Computed values

Formula & Space group & Case & Theory & Remark & Result \\
\hline
S substituting for Ti at the coincidence interface of C54 TiSi2(001) with two sheets of graphene & - & one solute atom per 0.59 nm², matched at 1:4 surface cells, rotated by 0.1°, graphene strained by -2.8% and -3.4%, with a the shortest axis and c the longest & r2SCAN+rVV10 & the same calculation in r2SCAN missed its lab check; an idealized interface, with no sites tried inside the graphene & Rice-Wang change in the work of separation per solute atom (negative if embrittling) (solute on the TiSi2 fracture surface) -1.50 eV; change in the work of separation per area (solute on the TiSi2 fracture surface) -0.41 J/m² \\
intermetallic ZrCd & P4/nmm & structure optimized with r2SCAN & LAK & - & ballistic conductance per area (across the (001) plane) 0.354 ×10¹⁵ S/m²; ballistic conductance per area (across the (100) plane) 0.584 ×10¹⁵ S/m²; ballistic conductance per area (across the (110) plane) 0.626 ×10¹⁵ S/m²; ballistic conductance per area (across the (101) plane) 0.576 ×10¹⁵ S/m²; ballistic conductance per area (across the (111) plane) 0.622 ×10¹⁵ S/m² \\
otherwise H-covered Si(001)-2×1 & - & reaction SiH3Cl(g) → SiH2Cl* + H* (dissociative adsorption) at the two atoms of one dimer (bare Si and bare Si), 2.36 nm² cell & HSE06-D3(BJ)//r2SCAN+rVV10 with a ωB97M-V cluster correction & not checked against measurements & adsorption energy before reaction (negative if bound) -0.46 eV; reaction energy (from the separated reactants to the product) -2.48 eV \\
a free-standing (-111) film of 5 cation layers cut from monoclinic (P21/c) HfO2 & - & with 4 × (O replaced by 2 F) on each face per 44 Å² cell & r2SCAN+rVV10 & not checked against measurements & mean bond length of F bound to 1 cation (at the surface) 1.88 Å; mean Bader charge of F bound to 1 cation (at the surface) -0.65 e; mean bond length of F bound to 2 cations (at the surface) 2.14 Å; mean Bader charge of F bound to 2 cations (at the surface) -0.72 e; mean bond length of F bound to 3 cations (at the surface) 2.22 Å; mean Bader charge of F bound to 3 cations (at the surface) -0.78 e \\
bare Mo(110) & - & reaction C2H3O* → CH3* + CO* at a full inhibitor layer of acetic acid (bound by AcOH → C2H3O* + O* + ½ H2; 3.9 per nm²), 1.54 nm² cell & transition-state theory on optB88-vdW//r2SCAN+rVV10 & r2SCAN+rVV10 missed its lab check on layers' densities and losses & Arrhenius activation energy of the forward reaction (250 °C) 1.27 eV; log10 of the rate constant of the forward reaction in s⁻¹ (250 °C) 0.5; log10 of the forward rate per site in s⁻¹, ignoring the reverse reaction (250 °C) 0.5 \\
Al$_2$O$_3$ in the amorphous state & - & reaction Al-O + CH3OH → Al-OCH3 + H-O of one molecule with one Al-O bond, single 1.73 Å bond picked for low TS energy, attacked Al 4-fold coordinated by O, leaving O 3-fold coordinated by Al with its other bonds at 127° and 134° to this one & r2SCAN on r2SCAN+rVV10 geometries & not checked against measurements; a learned potential made the glass; other bonds change too; the search is unsure in glasses with a metal; includes a lasting rearrangement of the glass & energy of the molecule beside the bond before it reacts (relative to the free gas and the empty glass) 1.33 eV \\
clean Si(001)-(2×1) surface with Sb as the topmost atomic layer & - & neutral P atom on Si's site, 2.36 nm² simulation cell & r2SCAN+rVV10 & - & mean length of the P atom's bonds to the host (in the second atomic layer) 2.47 Å; mean length of the P atom's bonds to the host (in the third atomic layer (between the dimer rows)) 2.36 Å; mean length of the P atom's bonds to the host (in the fourth atomic layer (between the dimer rows)) 2.36 Å; mean length of the P atom's bonds to the host (in the fourth atomic layer (under a dimer row)) 2.33 Å; mean length of the P atom's bonds to the host (in the sixth atomic layer) 2.35 Å; mean length of the P atom's bonds to the host (in the ninth atomic layer) 2.35 Å \\
wz-Al$_{0.75}$Sc$_{0.25}$N with a cation-site Ga concentration of 16.7% & - & (0001) thin film under +2% biaxial strain, one quasirandom Al$_{28}$Sc$_{12}$Ga$_8$N$_{48}$ supercell & PBEsol & not checked against measurements & lattice constant a 3.297 Å; lattice constant c 4.937 Å \\
Hf–O bond cleavage in Hf(OH)$_3$-OHf(OH)$_3$ (HfO$_2$ cluster model) by acetic acid in aqueous solution & - & explicit solvation by 3 further H2O, 1 mol dm⁻³ etchant, mechanism in which the metal first coordinates the new ligand & ωB97M-V/SMD//B3LYP-D4 & this method missed its lab check; includes the metal's uptake of water; the metal may hold too few waters; forms with a further bridge, which can be much lower, were left out & electronic energy of the product complex relative to the separated reactants -160.9 kJ/mol \\
beta-Ga2O3 & C2/m & Si on Ga's site, charge +1, at a 4-fold site of Ga, Cs symmetry & r²SCAN & - & mean distance from Si to 4 O neighbours (for the defect's Si) 1.653 Å; net spin moment 0 μB \\
elementary step cyclo-C5* → CCCCC* on the Ir(111) surface & - & ring-C5: a ring of bare carbon atoms & harmonic transition-state theory on RPBE//rev-vdW-DF2 & - & log10 of the forward rate constant in s⁻¹ (200 °C) 11.2; log10 of the forward rate constant in s⁻¹ (300 °C) 11.6; log10 of the forward rate constant in s⁻¹ (400 °C) 11.9; log10 of the backward rate constant in s⁻¹ (300 °C) -2.9 \\
substitutional Cu on Si sites at the Σ11 (113)[1-10] symmetric tilt grain boundary of fluorite-type NiSi$_2$ & - & one impurity atom per 0.72 nm² & PBEsol & not checked against measurements & Rice-Wang change in the work of separation per solute atom (negative if embrittling) (solute at its most stable site on either fracture surface) 0.59 eV \\
P-4m2 phase of Si$_3$Ge with aluminum substituted for 6.25% of its germanium atoms (7.5×10²⁰ dopants per cm³) & - & periodically doped ordered alloy, neutral impurities, r2SCAN cell parameters from before doping, excluding SOC & r²SCAN & the same calculation in HSE06 missed its lab check & optical effective mass of the holes 0.350 m_e; unscreened plasma energy 1.72 eV \\
bare Rh(111) & - & Cl atom (in Cl3Hf; bonded to Hf, and to Rh of the surface; one of 2 alike) of the adsorbed product of the step HfCl4 → HfCl3* + Cl*, coverage 1.01 per nm² & r2SCAN ΔSCF on r2SCAN+rVV10 geometries & its lab check passed, but had no case like this; the product may have lower forms & core-level Cl 2p3/2 binding energy (from the Fermi level, calibrated to one measured line) 198.76 eV \\
hexagonal gallium(III) nitride & - & N antisite on the Ga site (NGa), charge +3, spin 1/2, about Cs symmetry, nucleus: Ga with 4 N at 1.93 to 1.95 Å, 1.95 Å from the atom with the most spin & PBEsol on HSE06 geometries & the isotropic part lacks core polarization & isotropic ⁶⁹Ga hyperfine coupling a -84.6 MHz; axial ⁶⁹Ga hyperfine coupling b (A∥ = a + 2b) 3.53 MHz \\
atomic H on the Ru/Si-terminated CsCl-type RuSi(110) surface & - & 1.4 H atoms/nm², most stable site & rev-vdW-DF2 & - & height of H above the clean surface's top atoms 1.53 Å; distance from H to the nearest Ru 1.64 Å; Bader charge of H -0.14 e \\
SiHI(ads) → SiI(ads) + H(ads) on CoSi(100) with mixed Co/Si termination & - & - & rev-vdW-DF2 & - & Si-H distance in the transition state (breaking bond) 2.04 Å; magnitude of the transition state's imaginary frequency (rigid slab) 191 cm-1; net Bader charge on the adsorbate in the transition state -0.03 e; zero-point correction to the forward barrier -0.02 eV \\
substitutional Al at the Ni site 3.3 Å below the Ni/Si-terminated NiSi(010) surface & - & axis convention b < a < c & BEEF-vdW on rescaled rev-vdW-DF2 geometries & the same calculation in rev-vdW-DF2 missed its lab check on pure metals & substitution energy (Al taken from solid Al, Ni returned to ferromagnetic solid Ni) 1.82 eV; segregation energy (from the like site 5.0 Å deep, negative if this site is favored) -0.06 eV \\
Be + Os system (two neutral atoms in free space) & - & lowest-lying state found, measured from the free-atom dissociation limit & scalar-relativistic LDA & not checked against measurements & interaction energy (0.45 Å apart) 657.9 eV; interaction energy (0.5 Å apart) 478.5 eV; interaction energy (0.6 Å apart) 266.8 eV \\
4H-carborundum & - & Ni in an interstitial position (Ni$_{i}$), 4H polytype, charge +2, spin 1, about C3v symmetry, nucleus: Si with 4 C at 1.87 to 1.91 Å, 3.97 Å from the atom with the most spin, mean of 3 alike & r2SCAN on HSE06 geometries & the isotropic part lacks core polarization & isotropic ²⁹Si hyperfine coupling a -14.8 MHz; axial ²⁹Si hyperfine coupling b (A∥ = a + 2b) -3.07 MHz \\
diamond-cubic Ge & Fd-3m & Ga on Ge's site next to a vacancy of Ge, net spin 1 μB at charge -2 and 0 μB at charge -3 & HSE06 & less sure for a partly filled level; depends on the cell's size & mass-weighted displacement ΔQ between the charge states (-2/-3) 1.76 amu^½ Å; largest displacement of an atom between the charge states (-2/-3) 0.08 Å \\
β-Si3N4(0001) with 6.0 OH and 6.0 NH per nm² & - & ordered monolayer of the silanetriol C12H28O3Si (O-H* + R-Si(OH)3 → O-Si(OH)2R* + H2O, R = dodecyl), 4 molecules per nm², 2 per cell & rev-vdW-DF2 & the silanes aren't cross-linked & number of gauche bonds in the tails 0 per cell; mean number of bonds to the surface 1 per molecule; mean bond length from the molecule's Si to the surface's O 1.65 Å \\
reaction WCl$_6$* + Si* → WCl$_5$* + SiCl* on Si-terminated tetragonal WSi$_2$(112) & - & - & harmonic transition-state theory on r2SCAN+rVV10//rev-vdW-DF2 & the same calculation in rev-vdW-DF2 missed its lab check on barriers & log10 of the forward rate constant in s⁻¹ (200 °C, per site at unit coverages) 4.5; log10 of the forward rate constant in s⁻¹ (300 °C, per site at unit coverages) 6.0; log10 of the forward rate constant in s⁻¹ (400 °C, per site at unit coverages) 7.0; log10 of the backward rate constant in s⁻¹ (300 °C, per site at unit coverages) -2.5 \\
reactant complex of the gas-phase reaction HfCpCl3 + Si(OH)(OSiH3)3 → Hf(OSi(OSiH3)3)Cl3 + CpH & - & singlet; second reactant: a molecular model of a lone silanol; surface modeled: silica & PBE0-D3(BJ)//ωB97X-D3(BJ) & not checked against measurements & enthalpy at 298 K relative to the separated reactants -58.3 kJ/mol \\